Computed values

According to r2SCAN meta-GGA, tetragonal intermetallic Nb₂Pt₉Ga (P4/mmm, no. 123) has a closest Nb–Pt contact distance of 2.74 Å, a closest Pt–Ga contact distance of 2.79 Å and a distance between nearest platinum atoms of 2.79 Å.